LDA (VWN) predicts that LaNiP in I41md, tetragonal has an electronic density of states near the Fermi level (within about 0.2 eV) of 0.516 states/eV per atom.